1. α-Al2O3 [R-3c], interstitial O, charge +2, spin 1, about C1 symmetry, nucleus: O with 4 Al at 1.83 to 2.04 Å, 4.7 Å from the atom with the most spin: PBEsol on HSE06 geometries (remark: a lower, rearranged state exists; the ground state is unsure) a_iso(¹⁷O) -1.49 MHz, ¹⁷O dipolar hyperfine coupling T (A∥ = a_iso + 2T) -3.97 MHz, ¹⁷O NQCC 2.06 MHz, integrated spin magnetization in the atom's Voronoi volume 0.047 electrons
2. gas-phase ion-pair formation e⁻ + Hdmap → CH2NMe2⁺ + CH3CHOH⁻ + e⁻, parent molecule: 1-dimethylamino-2-propanol: ωB97M-V//ωB97X-D3(BJ) (remark: not checked against measurements) thermochemical onset at 0 K 9.15 eV
3. amorphous InGaZnO4, Zn atom (bonded to 4 O; 3.88 Å from the defect) at interstitial H (charge -1; as a hydroxyl; nearest metals Zn at 2.4 Å, Zn at 2.5 Å, Ga at 2.5 Å, Ga at 2.5 Å and In at 2.8 Å): r2SCAN meta-GGA (remark: not checked against measurements; a learned potential made the glass; metals trap two of the electrons, and in HSE06 such forms are almost never as stable as charge +1; without the cell's charged background, about 0.2 eV higher per unit of positive charge; with the core hole its sign may differ) initial-state ΔBE(Zn 1s) vs. the Zn mean in the defect-free film -0.63 eV, initial-state Zn 1s core-level binding energy shift relative to the same atom in the defect-free structure -0.21 eV
4. the gas-phase ion-pair formation e⁻ + H2O2 → OH⁺ + OH⁻ + e⁻, parent molecule: hydrogen peroxide: PBE0-D3(BJ)//ωB97X-D3(BJ) (remark: not checked against measurements) thermochemical onset at 0 K 13.36 eV
5. the reaction HCl* → Cl* + H* on Mo(110) precovered with 8.0 N per nm², 1.12 nm² cell: optB88-vdW//rev-vdW-DF2 (remark: the same calculation in rev-vdW-DF2 missed its lab check on clean surfaces' barriers; an adsorbed state may be short-lived) activation energy (E_a) relative to the adsorbed reactant state 0.66 eV
6. (101) surface of α-cristobalite SiO2 with OCH3 at a coverage of 4.9 nm⁻², surface Si atom (bonded to 4 O; 2.8 Å below the surface's top heavy atom; one of 4 alike): r2SCAN ΔSCF on r2SCAN+rVV10 geometries (remark: its lab check passed, but had no case like this) Si 2p3/2 binding energy (referenced to the vacuum level, calibrated to one measured line) 107.46 eV, Si 2p3/2 core-level shift with respect to the substrate line -0.15 eV, initial-state contribution to the substrate-referenced silicon 2p3/2 binding-energy shift -0.15 eV, Si 2p3/2 XPS shift due to final-state effects, measured from the substrate's own peak 0.00 eV
7. oxygen-deficient Al-doped rutile TiO2 (2 Ti-site Al and 1 O vacancy in 8 f.u.), stress-free Cm structure, most stable atomic arrangement found, ideal rutile cell setting (a ≤ b): DFT (PBEsol) (remark: not checked against measurements; a lower form of the rutile cell exists) length of lattice vector a 4.549 Å, unit cell parameter b 4.549 Å, cell length c 2.948 Å, volume per f.u. 30.48 Å3, maximum absolute deviation of the lattice angles α, β, γ from 90° 1.9 degrees
8. GaEt3 adsorbed on bare Si0.5Ge0.5(100), with buckled dimers (p(2×2)), undissociated, 0.82 molecules/nm²: r2SCAN+rVV10 (remark: this method missed its lab check; one random arrangement of the alloy; at best metastable, as a reacted form is lower in r2SCAN+rVV10) adsorption energy (negative if bound) -1.26 eV
9. single Ge-for-W substitution 1.2 Å under the terminating Si plane of tetragonal WSi2(112), off-site relaxation of Ge: r2SCAN+rVV10 on rescaled rev-vdW-DF2 geometries (remark: the same calculation in rev-vdW-DF2 missed its lab check on pure metals; a host atom moved far off its site; metastable, as the impurity lies lower away from the site) substitution energy of Ge for W relative to bulk Ge and bulk W 2.98 eV, impurity segregation energy, E(this site) − E(same site type 5.1 Å deep) -1.53 eV
10. clean NiO(100) slab, etch step CH3Cl(g) → CH3 (on 1 Ni) + Cl (on 1 Ni) (CH3Cl breaking its C-Cl bond), simulation cell with a 1.38 nm² cross-section parallel to the surface: RPBE//r2SCAN+rVV10 (remark: not checked against measurements; no Hubbard U) ΔE_ads before reaction (negative if bound) 0.15 eV, reaction energy with the separated reactants as the zero of energy 0.24 eV
11. SiBrCl2* → SiBrCl* + Cl* on Si-terminated TiSi(210) (b < c < a): harmonic transition-state theory on optB88-vdW//rev-vdW-DF2 (remark: the same calculation in rev-vdW-DF2 missed its lab check on barriers) log10 k_fwd (s⁻¹) at 200 °C 11.6, log10 k_fwd (s⁻¹) at 300 °C 11.8, log10 k_fwd (s⁻¹) at 400 °C 11.9, log10 of the site-normalized backward rate constant in s⁻¹ at unit coverages, 300 °C 9.9
12. bixbyite In2O3 [Ia-3], vacancy on In's site, S6-symmetric In site, charge -3, no free-carrier scattering, 1e20 defects/cm³: HSE06 (partly with r2SCAN force constants) + T-matrix and Boltzmann transport (remark: the same calculation in r2SCAN missed its lab check on dopants that give free carriers; the defect's scattering is probably a little low; a lower structure may have been missed; this charge state may not be the stable one) phonon thermal conductivity at 300 K with mean free paths limited to 20 nm by boundary scattering 3.15 W/(m K), phonon thermal conductivity at 300 K with mean free paths limited to 100 nm by boundary scattering 4.69 W/(m K), phonon thermal conductivity at 300 K with mean free paths limited to 1000 nm by boundary scattering 7.24 W/(m K)
13. POF3* → PF3* + O* on Rh(111): optB88-vdW//rev-vdW-DF2 (remark: the same calculation in rev-vdW-DF2 missed its lab check) activation energy (E_a) relative to the adsorbed reactant state 0.10 eV, energy of the activated complex relative to the reactant in the gas phase -0.41 eV
14. one Ta atom on a free-standing 1H-MoS2 monolayer with an S tetravacancy, two adjacent sites vacant in both the top and bottom faces: HSE06+rVV10 on r2SCAN+rVV10 geometries (remark: the same calculation in r2SCAN+rVV10 missed its lab check) E_TS − E_free atom for penetration through the sheet -6.13 eV, transition-state energy for passing through the sheet, relative to an adatom on the pristine sheet -3.21 eV
15. zinc blende InAs, S at the As position (SAs), q = +1, defect density 1×10²⁰ cm⁻³, without phonon-carrier scattering: HSE06 (partly with r2SCAN force constants) + T-matrix and Boltzmann transport (remark: the same calculation in r2SCAN missed its lab check on dopants that give free carriers; the defect's scattering is probably a little low) lattice thermal conductivity at 300 K with defect scattering from force-constant changes only 23.9 W/(m K)
16. reaction HMe-amd* → Me-amd* + H* on Si-terminated NiSi2(111), HMe-amd: N,N'-dimethylacetamidine, Me-amd: N,N'-dimethylacetamidinate: rev-vdW-DF2 nitrogen-hydrogen distance in the activated complex (bond being broken) 1.53 Å, magnitude of the TS imaginary frequency with the slab atoms held fixed 966 cm-1, net Bader charge on the adsorbate in the activated complex -0.81 e, change in forward activation energy on including zero-point energy -0.20 eV
17. surface reaction Ru(CH3C(CH2)CH3)Cl(CO)3(ads) → RuCl(CO)3(ads) + CH3C(CH2)CH3(ads) on Al-terminated RuAl(100): harmonic transition-state theory on optB88-vdW//rev-vdW-DF2 (remark: the same calculation in rev-vdW-DF2 missed its lab check on barriers; only an estimate, as no saddle converged) log10 k_fwd (s⁻¹) at 200 °C 11.4, log10 k_fwd (s⁻¹) at 300 °C 11.9, log10 k_fwd (s⁻¹) at 400 °C 12.2, log10 of the site-normalized backward rate constant in s⁻¹ at unit coverages, 300 °C 5.8
18. gas-phase abstraction Mo(N(CH3)2)4 + H → Mo(CH3NCH2)(N(CH3)2)3 + H2: PW6B95-D3(BJ)//ωB97X-D3(BJ) (remark: the same calculation in ωB97M-V missed its lab check on activation energies; part of the path wasn't followed, so the barrier may be higher) enthalpy barrier at 298 K with respect to the free reactants on the doublet potential energy surface -68.6 kJ/mol
19. second intermediate in the aqueous cleavage of the Si-O bond of Si(NH2)3-OSiH3 (a cluster model of silicon oxynitride) by water, 3 further explicit waters, in pure water, associative path; at this point: adduct: ωB97M-V/SMD//B3LYP-D4 Wiberg index of the scissile Si–O bond to the leaving group 0.57, IAO-derived charge of the silicon center 1.77 e, q_IAO(leaving O) -1.03 e
20. Hf1 O4 Zr1 [No. 7], C–vacancy complex (CO–VO), polar orthorhombic phase, Hf and Zr in alternate (001) planes, charge +3, spin 1/2, on the O site with 1 Hf and 2 Zr at a mean 2.11 Å and the O site with 2 Hf and 1 Zr at a mean 2.11 Å, about C1 symmetry, nucleus: Hf with 5 O at 2.05 to 2.11 Å and 1 C at 2.19 Å, 2.19 Å from the atom with the most spin: DD-PBE0 on HSE06 geometries (remark: the isotropic part lacks core polarization) ¹⁷⁷Hf isotropic hyperfine parameter a_iso 122 MHz, axial part (A∥ − A_iso)/2 of the ¹⁷⁷Hf hyperfine tensor 14.4 MHz
21. the gas-phase ion-pair formation e⁻ + SF → S⁺ + F⁻ + e⁻: ωB97M-V//ωB97X-D3(BJ) (remark: not checked against measurements) thermochemical onset at 0 K 10.79 eV
22. oxygen-deficient antipolar Pbca Hf0.5Zr0.5O2 with cation fractions of 6.25% La and 6.25% Al compensated by vacancies at 3.12% of the oxygen positions, fully relaxed, single Hf14Zr14La2Al2O62 SQS: DFT (PBEsol) (remark: not checked against measurements; the polar phase is strongly distorted) relative energy (polar Pca2_1 phase = 0) -4.4 meV per formula unit
23. F occupying the oxygen site in amorphous 4:2:3 In-Ga-Zn oxide, O site coordinated by one Ga (1.88 Å), two Zn (2.05, 2.06 Å) and one In (2.41 Å) in the pristine host, Fermi level at CBM, relative to ½F2 and ½O2: HSE06 (relaxed in HSE06) (remark: a learned potential made the glass; not checked against measurements; one site in one model) defect formation energy, q = +1 -0.37 eV, defect formation energy, q = -1 0.75 eV
24. perovskite cell of 4 SrTiO3 units with 1 of its titanium atoms replaced by zirconium, (110)-oriented film fully strained on SrRuO3, P1 symmetry, pseudocubic axes a ≤ b: DFT-LDA (remark: the same calculation in PBEsol on the r2SCAN+rVV10 structure missed its lab check; for one orientation of the dopants) ion-clamped dielectric constant in the a direction 5.72, ε_∞ (E ∥ b) 5.74, electronic (ion-clamped) permittivity along c 5.75